DFT results

Compound  Space group  Case  Theory  Remark  Result
diffusion of the pair of substitutional Ge and a vacancy on Si sites along the Σ5 (310)[001] symmetric tilt grain boundary in diamond-cubic Si  -  with charge 0  r²SCAN  not checked against measurements; not relaxed in its magnetic state  ΔE$_{m}$ ([001]) 2.44 eV; minimum migration barrier over directions, relative to the bulk value 1.83 eV; migration barrier in the easiest direction minus the bulk's, plus the segregation energy 0.17 eV
monoclinic hafnium(IV) oxide  No. 14  defect pair of Ti at the Hf position and interstitial O, most stable configuration of each charge state  HSE06  the supercell may bias an open shell's anisotropy; not checked against measurements  algebraically smallest eigenvalue of P$_{ij}$, the elastic dipole tensor, in the +1 charge state with E$_{F}$ at the valence-band edge (positive if the crystal expands) -8.0 eV; middle principal elastic dipole moment at charge +1, Fermi level at VBM (sign convention: positive expands the crystal) 4.9 eV; highest principal component of the elastic dipole tensor, P$_{max}$ (charge state +1, Fermi level at the valence band maximum, positive for expansion of the host) 7.0 eV
β-Si$_{3}$N$_{4}$(0001) at surface densities of 6.0 Cl nm⁻² and 6.0 NH nm⁻²  -  etch step (*N)2(*NH)SiCl + H2O(g) → (*N)2(*NH)Si(OH) + HCl(g) (H2O replacing Cl), simulation cell of 1.50 nm²  r2SCAN+rVV10  one edge is a state of the slab's back  highest occupied level of the slab relative to the vacuum level before reaction -6.42 eV; slab LUMO energy vs. vacuum before the reaction step -1.85 eV; position of the slab's highest occupied electronic level after the step and loss of any gaseous product (vacuum level set to zero) -6.40 eV
gas-phase dissociative electron attachment e⁻ + Mo(OMe) → Mo⁻ + OCH3  -  -  B2GP-PLYP-D3(BJ)//ωB97X-D3(BJ)  not checked against measurements  thermodynamic energy threshold E$_{thr}$ at 0 K 2.57 eV
a bilayer of α-In2Se3 (fourfold side up) on α-In2Se3 (fourfold side down) midway between AbBcA BaCcB and AbBcA CbAaC stacking  -  under a vertical pressure of 1 GPa, sites lettered from the bottom, anions in capitals  rev-vdW-DF2  not checked against measurements; a layer's own planes slip at some shifts, so it may keep its form only by symmetry; sensitive to the choice of valence shells  energy (enthalpy) relative to AbBcA BaCcB stacking 36.22 meV per unit cell; vertical separation between the closest atomic planes of neighboring layers 2.879 angstrom
wurtzite GaN doped with Sc (16.7% of all cation sites), with the dopants restricted to alternating c-planes  -  unstrained Ga$_{40}$Sc$_{8}$N$_{48}$ supercell  r2SCAN+rVV10  -  V per cation 23.56 Å³; lattice parameter ratio c/a 1.609; mean u parameter 0.3799
second transition state in the aqueous cleavage of the Si-O bond of Si(NH2)2(OH)-OSiH3 (a cluster model of silicon oxynitride) by HF2⁻  -  3 further explicit waters, etchant at 1 mol/L, associative path; at this point: Si-O forms  B3LYP-D4/C-PCM  -  d(Si–O) for the bond to the leaving group 1.705 angstrom; absolute value of the imaginary frequency 85 cm⁻¹; forming Si–O bond distance 2.520 angstrom; entering group–reaction centre–leaving group angle 78 deg
Ruddlesden-Popper-type Ca$_{3}$Hf$_{2}$O$_{7}$  -  (001) film at 0% biaxial strain, space group Cmc21  r2SCAN+rVV10  not checked against measurements  strain energy with respect to the stress-free structure 27.1 meV per formula unit; average biaxial stress (+ tensile, − compressive) -0.1 GPa
amorphous SiO2 with 4.1 OH per nm²  -  band of the Si-O stretch of OH bonded to Si (mixed with the motion of the slab's own bonds; bend of OH bonded to Si; the higher in wavenumber of 2 such; 2 modes per cell) at the reacting site before the step O-H* + O-SiMe2(NMe2)* → (O)2SiMe2* + HNMe2 (earlier: SiMe2(NMe2)2 binds at O-H and loses NMe2 as HNMe2), 1.5 nm² cell  r2SCAN+rVV10  such values missed their lab check in r2SCAN+rVV10; one small patch, and a learned potential made the glass  intensity-weighted band center in the harmonic approximation 994 cm⁻¹; harmonic frequency with H replaced by D 1000 cm⁻¹
CH$_{2}$C(O)CHC(CH$_{2}$)O/Pt(111)  -  -  rev-vdW-DF2  this method missed its lab check  formation energy relative to CH$_{4}$(g), H$_{2}$O(g) and H$_{2}$(g) 5.42 eV
gas-phase reaction InFCl2 → InFCl + Cl  -  -  a collision-limit estimate on r2SCAN-D4//PBE0-D3(BJ)  not checked against measurements  log₁₀ of the upper-bound high-pressure-limit rate coefficient in s⁻¹ at 200 °C -21.6; log₁₀ of the upper-bound high-pressure-limit rate coefficient in s⁻¹ at 300 °C -14.9; log₁₀ of the upper-bound high-pressure-limit rate coefficient in s⁻¹ at 400 °C -10.1
gas-phase reaction AlMe → Al + Me  -  -  ωB97M-V//PBE0-D3(BJ)  not checked against measurements  bond-breaking enthalpy at 298 K 308.2 kJ mol⁻¹; G(products) − G(reactants) at 298 K and 1 bar 273 kJ mol⁻¹; G(products) − G(reactants) at 500 K and 1 bar 248 kJ mol⁻¹; G(products) − G(reactants) at 700 K and 1 bar 224 kJ mol⁻¹
Nb$_{5}$P$_{3}$  No. 62  -  rev-vdW-DF2  not checked against measurements  Δ$_{f}$H at T = 298 K, harmonic, referenced to Nb(s) + black P -0.911 eV per atom
V_O defect in amorphous In-Zn oxide, In/Zn = 1/3  -  site average, E$_{F}$ at the conduction-band edge, referenced to ½O$_{2}$  r²SCAN  a learned potential made the glass; not checked against measurements; some of its traps are shallow in r2SCAN, and may ionise in a larger cell  defect formation energy, q = 0 3.58 eV
tetragonal (P42/nmc) Hf0.5Zr0.5O2 with Y on 6.25% of the cation sites, compensating vacancies on 1.56% of the O sites and uncompensated vacancies on 3.12% of the O sites  -  stress-free, one quasi-random Hf15Zr15Y2O61 cell  r²SCAN  not checked against measurements  mean optical dielectric constant 5.19
InGaZnO$_{4}$ in a low-density amorphous state at 5.24 g/cm³  -  O atom (neighbours Ga at 1.81 Å (which has 3 O), Ga at 1.94 Å (5 O), In at 2.11 Å (5 O); 4.58 Å from the defect) at an O vacancy holding one H (charge 0; as H on metal; the missing O was bonded to 1 In and 2 Zn; nearest metals Zn at 1.9 Å, In at 2.4 Å, Zn at 2.9 Å, Ga at 3.1 Å and Ga at 3.4 Å)  r²SCAN  not checked against measurements; a learned potential made the glass; the structure isn't a minimum in HSE06; this form is never the stable one in HSE06  isotropic component of the ¹⁷O hyperfine tensor -28.1 MHz; oxygen-17 principal hyperfine parameter A of smallest magnitude -16.6 MHz; intermediate-magnitude principal value of the ¹⁷O hyperfine tensor -16.9 MHz; ¹⁷O hyperfine coupling A$_{zz}$ (largest-magnitude principal value) -50.7 MHz